Ag in Fm-3m, Cl_Ag; RPBE (remark: not checked against measurements); formation energy relative to the most stable Cl site 0.00 eV
Zr3Al in Pm-3m, Cl_i; RPBE (remark: not checked against measurements); ΔEf relative to the most stable Cl site (Zr-rich limit set by E_f = 0 for a native defect) 0.85 eV; ΔEf relative to the most stable Cl site (Al-rich limit set by E_f = 0 for a native defect) 0.67 eV; formation energy relative to the most stable Cl site, at the midpoint of the chemical potential range 0.48 eV
ScAl in Pm-3m, Cl_Sc; RPBE (remark: not checked against measurements; may depend on the cell's size); ΔEf relative to the most stable Cl site (Sc-rich limit set by E_f = 0 for a native defect) 1.55 eV; ΔEf relative to the most stable Cl site (Al-rich limit set by E_f = 0 for a native defect) 0.00 eV; formation energy relative to the most stable Cl site, at the midpoint of the chemical potential range 0.70 eV
AlOs in Pm-3m, Cl dopant on an Al site; DFT-r2SCAN (remark: not checked against measurements); ΔEf relative to the most stable Cl site (Os-rich limit set by E_f = 0 for a native defect) 0.15 eV; ΔEf relative to the most stable Cl site (Al-rich limit set by E_f = 0 for a native defect) 2.07 eV; formation energy relative to the most stable Cl site, at the midpoint of the chemical potential range 1.11 eV
CuAl2 in I4/mcm, off-center Cl on Cu's site; RPBE (remark: not checked against measurements); ΔEf relative to the most stable Cl site (Cu-rich limit set by E_f = 0 for a native defect) 1.65 eV; ΔEf relative to the most stable Cl site (Al-rich limit set by E_f = 0 for a native defect) 0.54 eV; formation energy relative to the most stable Cl site, at the midpoint of the chemical potential range 1.09 eV
CaSi in Cmcm, Cl_i; DFT-r2SCAN (remark: not checked against measurements); ΔEf relative to the most stable Cl site (Ca-rich limit set by E_f = 0 for a native defect) 2.53 eV; ΔEf relative to the most stable Cl site (Si-rich limit set by E_f = 0 for a native defect) 0.72 eV; formation energy relative to the most stable Cl site, at the midpoint of the chemical potential range 1.24 eV
Al3Sc in Pm-3m, Cl_i; DFT-PBEsol (remark: not checked against measurements; a host atom left its site as it relaxed; may not be converged with the cell's size); ΔEf relative to the most stable Cl site (Al-rich limit set by E_f = 0 for a native defect) 2.83 eV; ΔEf relative to the most stable Cl site (Sc-rich limit set by E_f = 0 for a native defect) 2.59 eV; formation energy relative to the most stable Cl site, at the midpoint of the chemical potential range 2.16 eV
Al2Sc in Fd-3m, off-center Cl on Al's site; DFT-r2SCAN (remark: not checked against measurements); ΔEf relative to the most stable Cl site (Al-rich limit set by E_f = 0 for a native defect) 1.24 eV; ΔEf relative to the most stable Cl site (Sc-rich limit set by E_f = 0 for a native defect) 0.00 eV; formation energy relative to the most stable Cl site, at the midpoint of the chemical potential range 0.00 eV